{"compound": "CH2 adsorbed on α-quartz SiO2(0001) with 9.7 geminal silanols per nm²", "system": "coverage 0.70 per nm², intact", "method": "RPBE-D3//r2SCAN+rVV10", "remark": "the same calculation in r2SCAN+rVV10 missed its lab check; at best metastable, as a reacted form is lower in r2SCAN+rVV10", "energy of adsorption, negative when adsorption is favorable [eV]": -0.87}
{"compound": "BI₃ adsorbed on the Mo (321) facet", "method": "optB88-vdW//rev-vdW-DF2", "remark": "the same calculation in rev-vdW-DF2 missed its lab check; an adsorbate has partly split; some starts fell apart, so it may be short-lived", "E_ad (negative = bound) [eV]": -2.30, "formation energy taking HI(g), BH₃(g) and H₂(g) as reference states [eV]": -3.99}
{"compound": "HNMe2 adsorbed on Ge(100)-(2×1), with one OH and one H on each dimer, and every OH on the same side of the row", "system": "adsorbed without dissociation, 0.78/nm²", "method": "ωB97M-V//r2SCAN+rVV10", "remark": "not checked against measurements", "energy of adsorption, negative when adsorption is favorable [eV]": -0.74}
{"compound": "SiH2(NMe2)2 adsorbed on bare α-Al2O3(0001)", "system": "adsorbed without dissociation, 0.73/nm²", "method": "rev-vdW-DF2//r2SCAN+rVV10", "remark": "not checked against measurements; partly dissociated, with a bond stretched by over 18%; a bond of the surface opens", "energy of adsorption, negative when adsorption is favorable [eV]": -2.96}
{"compound": "HfI₄ on the Si(100)-(2×1):Cl surface, one Cl on every dimer atom", "system": "adsorbed without dissociation, 0.85/nm²", "method": "r2SCAN+rVV10", "remark": "not checked against measurements; at best metastable, as a reacted form is lower in r2SCAN+rVV10", "energy of adsorption, negative when adsorption is favorable [eV]": -0.43}
{"compound": "SiMe3(OEt) adsorbed on hydroxylated anatase TiO2(001), with 4.7 terminal OH per nm²", "system": "coverage 0.78 per nm², intact", "method": "ωB97M-V//r2SCAN+rVV10", "remark": "not checked against measurements; the real surface's reconstruction is left out", "energy of adsorption, negative when adsorption is favorable [eV]": -0.91}
{"compound": "Mo(CO)6 adsorbed on β-Si3N4(0001) with 6.0 NH2 and 6.0 NH per nm²", "system": "coverage 0.67 per nm², intact", "method": "RPA+rSE@PBEsol//r2SCAN+rVV10", "remark": "not checked against measurements", "energy of adsorption, negative when adsorption is favorable [eV]": -0.42}
{"compound": "CH₂NH adsorbed on the Ru (101̄5) facet", "method": "RPBE//rev-vdW-DF2", "remark": "the same calculation in rev-vdW-DF2 missed its lab check", "E_ad (negative = bound) [eV]": -1.63, "formation energy taking CH₄(g), NH₃(g) and H₂(g) as reference states [eV]": 0.82}
{"compound": "HBr adsorption on GaN(0001) covered by OH on 0.75 and H₂O on 0.25 of the top Ga atoms", "system": "adsorbed without dissociation, 0.95/nm²", "method": "RPBE-D3//r2SCAN+rVV10", "remark": "not checked against measurements; the slab has an unscreened polarization field; the surface is metastable, as it has a lower form; at best metastable, as a reacted form is lower in r2SCAN+rVV10", "energy of adsorption, negative when adsorption is favorable [eV]": -0.20}
{"compound": "EtSH adsorbed on bare bixbyite Y2O3(111)", "system": "adsorbed without dissociation, 0.52/nm²", "method": "HSE06-D3//r2SCAN+rVV10", "remark": "not checked against measurements; at best metastable, as a reacted form is lower in r2SCAN+rVV10", "energy of adsorption, negative when adsorption is favorable [eV]": -1.17}
{"compound": "NH2 adsorbed on bare monoclinic HfO2(-111)", "system": "coverage 0.76 per nm², intact", "method": "rev-vdW-DF2//r2SCAN+rVV10", "remark": "not checked against measurements", "energy of adsorption, negative when adsorption is favorable [eV]": -1.33}
{"compound": "HfCl₄ at the H-terminated 4H-SiC(0001) surface, one H atom per topmost Si", "system": "adsorbed without dissociation, 1.02/nm²", "method": "HSE06-D3//r2SCAN+rVV10", "remark": "not checked against measurements", "energy of adsorption, negative when adsorption is favorable [eV]": -0.53}
{"compound": "TiCl₄ on the Co(0001) surface covered by one monolayer of H occupying fcc threefold hollows", "system": "adsorbed without dissociation, 1.19/nm²", "method": "vdW-DF2", "remark": "not checked against measurements", "energy of adsorption, negative when adsorption is favorable [eV]": -0.42}
{"compound": "SF₆/Pt(111), clean surface", "system": "adsorbed without dissociation, 0.94/nm²", "method": "r2SCAN+rVV10", "remark": "this method missed its lab check", "energy of adsorption, negative when adsorption is favorable [eV]": -0.32}
{"compound": "AlCl₃ on the unpassivated (101̄0) face of wurtzite ZnO", "system": "adsorbed without dissociation, 0.75/nm²", "method": "HSE06-D3//r2SCAN+rVV10", "remark": "not checked against measurements; counts from the monomer, though the vapour can be largely dimers", "energy of adsorption, negative when adsorption is favorable [eV]": -3.89}
{"compound": "atomic Cl adsorbed on bare CoSi2(111), ending in a Si-Co-Si trilayer", "system": "at an adsorbate coverage of 0.91 per square nanometre", "method": "r2SCAN+rVV10", "remark": "not checked against measurements", "energy of adsorption, negative when adsorption is favorable [eV]": -3.45, "adsorption energy using one-half the total energy of free Cl₂ as the zero [eV]": -2.14}
{"compound": "SiH3F adsorbed on Si-terminated hexagonal MoSi2(10-11)", "method": "rev-vdW-DF2", "remark": "this method missed its lab check", "E_ad (negative = bound) [eV]": -0.26, "formation energy taking HF(g), SiH₄(g) and H₂(g) as reference states [eV]": -1.37}
{"compound": "HBr surface species on a NbSi₂(101̄2) slab with silicon termination", "method": "optB88-vdW//rev-vdW-DF2", "remark": "the same calculation in rev-vdW-DF2 missed its lab check", "E_ad (negative = bound) [eV]": -0.30}
{"compound": "SiCl4 adsorbed on Ru/Si-terminated CsCl-type RuSi(110)", "method": "optB88-vdW//rev-vdW-DF2", "remark": "the same calculation in rev-vdW-DF2 missed its lab check", "E_ad (negative = bound) [eV]": -0.51, "formation energy taking HCl(g), SiH₄(g) and H₂(g) as reference states [eV]": -3.77}